First-principles data

- the gas-phase dissociative electron attachment e⁻ + SnMeI2 → SnMeI + I⁻: B2GP-PLYP-D3(BJ)//ωB97X-D3(BJ) (remark: not checked against measurements) thermodynamic energy threshold E_thr at 0 K -1.47 eV
- gas-phase ion-pair formation e⁻ + ZnH(OiPr) → Zn(OiPr)⁺ + H⁻ + e⁻: B2GP-PLYP-D3(BJ)//ωB97X-D3(BJ) (remark: not checked against measurements) thermodynamic energy threshold E_thr at 0 K 10.89 eV
- the gas-phase ion-pair formation e⁻ + CI3 → CI2⁺ + I⁻ + e⁻: PBE0-D3(BJ)//ωB97X-D3(BJ) (remark: not checked against measurements) thermodynamic energy threshold E_thr at 0 K 7.13 eV
- dissociative ionization of gaseous SnOCl2 into SnOCl + Cl⁺ + 2 e⁻ by electron impact: B2GP-PLYP-D3(BJ)//ωB97X-D3(BJ) (remark: not checked against measurements) thermodynamic energy threshold E_thr at 0 K 15.76 eV
- CuBr-loss channel in gas-phase electron ionization of (CuBr)2 yielding CuBr⁺ and 2 electrons: PBE0-D3(BJ)//ωB97X-D3(BJ) (remark: not checked against measurements) thermodynamic energy threshold E_thr at 0 K 11.76 eV
- the gas-phase dissociative electron attachment e⁻ + ZnCl(dmp) → ZnCl⁻ + dmp, dmp: 3-dimethylaminopropyl: B2GP-PLYP-D3(BJ)//ωB97X-D3(BJ) (remark: not checked against measurements) thermodynamic energy threshold E_thr at 0 K 1.48 eV
- gas-phase dissociative ionization e⁻ + W(iPr)Cl5 → WCl5 + iPr⁺ + 2 e⁻: B2GP-PLYP-D3(BJ)//ωB97X-D3(BJ) (remark: not checked against measurements) thermodynamic energy threshold E_thr at 0 K 8.36 eV
- the gas-phase dissociative ionization e⁻ + ZnEt(OtBu) → Zn(OtBu)⁺ + C2H5 + 2 e⁻: ωB97M-V//ωB97X-D3(BJ) (remark: not checked against measurements) thermodynamic energy threshold E_thr at 0 K 10.99 eV
- gas-phase dissociative ionization e⁻ + Mo(SiMe3)F5 → MoF5⁺ + SiMe3 + 2 e⁻: r²SCAN-D4//ωB97X-D3(BJ) (remark: not checked against measurements; the neutral has a lower form) thermodynamic energy threshold E_thr at 0 K 11.20 eV
- the gas-phase ion-pair formation e⁻ + NiF(acac) → NiF⁺ + acac⁻ + e⁻, acac: acetylacetonato: r²SCAN-D4//ωB97X-D3(BJ) (remark: not checked against measurements) thermodynamic energy threshold E_thr at 0 K 10.98 eV
- Ir(O2CH) + rearranged O2CH⁺ + 2e⁻ channel in the electron ionization of gas-phase Ir(O2CH)2: CCSD(T)//ωB97X-D3(BJ) (remark: not checked against measurements; a ground state's spin is unsure) thermodynamic energy threshold E_thr at 0 K 12.65 eV
- gas-phase negative ion formation via e⁻ + SiClBrI → SiClBr⁻ + I: ωB97M-V//ωB97X-D3(BJ) (remark: not checked against measurements) thermodynamic energy threshold E_thr at 0 K -0.01 eV
- gas-phase CO⁺ formation via e⁻ + RuH2(CO)3 → RuH2(CO)2 + CO⁺ + 2e⁻: r²SCAN-D4//ωB97X-D3(BJ) (remark: not checked against measurements) thermodynamic energy threshold E_thr at 0 K 15.62 eV
- gas-phase ion-pair formation e⁻ + BCl2(acac) → BCl(acac)⁺ + Cl⁻ + e⁻, acac: acetylacetonato: ωB97M-V//ωB97X-D3(BJ) (remark: not checked against measurements) thermodynamic energy threshold E_thr at 0 K 5.90 eV
- gas-phase AsH3⁺ formation via e⁻ + InH3(AsH3) → InH3 + AsH3⁺ + 2e⁻: r²SCAN-D4//ωB97X-D3(BJ) (remark: not checked against measurements) thermodynamic energy threshold E_thr at 0 K 10.06 eV
- dissociative electron capture by gaseous SnF4(CO) to form the SnF4⁻ anion and neutral CO: ωB97M-V//ωB97X-D3(BJ) (remark: not checked against measurements) thermodynamic energy threshold E_thr at 0 K -2.23 eV